DFT results

formula	system	functional	remark	result
SiCl3OCH(CH3)2_ad → SiCl2OCH(CH3)2_ad + Cl_ad on TiSi2(021) (C49 phase, Si termination, axes b > c > a)	-	harmonic transition-state theory on RPBE//rev-vdW-DF2	the saddle is mainly another motion than the bond's breaking	log10 of the reverse rate coefficient in s⁻¹ per surface site at 300 °C, for unit coverages of the reacting species -0.3; log10 γ at 300 °C, γ = reaction probability per gas-surface collision -17.5
reaction Al(C2H5)2* + TiCpCl3* → Al(C2H5)2Cl* + TiCpCl2* on Al-terminated Al3Ti(110)	-	harmonic transition-state theory on r²SCAN+rVV10//rev-vdW-DF2	the same calculation in rev-vdW-DF2 missed its lab check on barriers; may include the slab's own magnetism	log10 of the reverse rate coefficient in s⁻¹ per surface site at 300 °C, for unit coverages of the reacting species 4.6
dissociation of adsorbed SiH3OC(CH3)(CHC(CH3)(O)) into acac* and SiH3* on Co(0001)	acac: acetylacetonate	harmonic transition-state theory on optB88-vdW//rev-vdW-DF2	the same calculation in rev-vdW-DF2 missed its lab check on barriers; the path may rise further; it probably has a faster way to split; only an estimate, as no saddle converged; further bonds break past the saddle	log10 of the reverse rate coefficient in s⁻¹ per surface site at 300 °C, for unit coverages of the reacting species -0.6; log10 γ at 300 °C, γ = reaction probability per gas-surface collision 0.0
surface reaction Cu(acac)2(ads) + O(ads) → Cu(CH3C(O)CHC(CH2)O)(acac)(ads) + OH(ads) on Cu(111)	acac: acetylacetonate	harmonic transition-state theory on rev-vdW-DF2	this method missed its lab check on barriers; the barrier may be too low, as DFT didn't follow the whole path	log10 of the reverse rate coefficient in s⁻¹ per surface site at 300 °C, for unit coverages of the reacting species 6.4
IrH(CO)4* → Ir(CO)4* + H* on Ir(111)	-	harmonic transition-state theory on RPBE//rev-vdW-DF2	a ligand is bound by another atom than usual; it probably has a faster way to split; only an estimate, as no saddle converged; a reactant or product has no intact minimum	log10 of the reverse rate coefficient in s⁻¹ per surface site at 300 °C, for unit coverages of the reacting species 10.6
the reaction AlH3Cl* → AlH3* + Cl* on Al-terminated γ-TiAl(110)	-	harmonic transition-state theory on r²SCAN+rVV10//rev-vdW-DF2	the same calculation in rev-vdW-DF2 missed its lab check on barriers; the saddle has no imaginary mode on a rigid slab; the slab's lower magnetic state isn't used	log10 of the reverse rate coefficient in s⁻¹ per surface site at 300 °C, for unit coverages of the reacting species 10.3
MoCl5* → MoCl4* + Cl* on Mo(110) precovered with 10.7 O/nm²	1.12 nm² cell	harmonic transition-state theory on rev-vdW-DF2	this method missed its lab check on clean surfaces' barriers; it may split as it lands; a ligand has nearly left the adsorbed molecule; the layer has a lower arrangement that the search missed; the layer rearranges into a higher form than its reference, and a lower one may exist; further bonds break past the saddle	log10 of the reverse rate coefficient in s⁻¹ per surface site at 300 °C, for unit coverages of the reacting species -7.1
dissociation of CH3CCHCCH3* into CH3CCHCCH2* and H* on the Al-terminated θ-CuAl2(001) surface precovered with 10.9 O atoms/nm²	1.46 nm² cell	harmonic transition-state theory on RPBE//rev-vdW-DF2	the surface itself rearranges; the layer rearranges into a higher form than its reference, and a lower one may exist; the layer has a lower arrangement that the search missed; the barrier may be too high, as the path starts above the reactants' lowest state; may include a further rebuilding of the surface	log10 of the reverse rate coefficient in s⁻¹ per surface site at 300 °C, for unit coverages of the reacting species -7.4
the reaction RuCp2* + O* → Ru(cyclo[CCHCHCHCH])(Cp)* + OH* on Ru(10-15)	-	harmonic transition-state theory on rev-vdW-DF2	this method missed its lab check on barriers	log10 of the reverse rate coefficient in s⁻¹ per surface site at 300 °C, for unit coverages of the reacting species -1.4
elementary step CH3OH* + * → CH2OH* + H* on Al3Ta(110) with Al termination	-	harmonic transition-state theory on RPBE//rev-vdW-DF2	a lower minimum than the products' lies just after the saddle	log10 of the reverse rate coefficient in s⁻¹ per surface site at 300 °C, for unit coverages of the reacting species 1.9
loss of N(CH3)3 from surface-bound AlH(N(CH3)3), giving AlH* + N(CH3)3*, on Al/Ir-terminated IrAl(110)	-	harmonic transition-state theory on RPBE//rev-vdW-DF2	the saddle has no imaginary mode on a rigid slab	log10 of the reverse rate coefficient in s⁻¹ per surface site at 300 °C, for unit coverages of the reacting species 8.0
MoSi2(10-11) surface reaction SiHBr* → SiH* + Br* (hexagonal crystal structure, Si-terminated slab)	-	harmonic transition-state theory on r²SCAN+rVV10//rev-vdW-DF2	the same calculation in rev-vdW-DF2 missed its lab check on barriers; the surface itself rearranges	log10 of the reverse rate coefficient in s⁻¹ per surface site at 300 °C, for unit coverages of the reacting species 3.8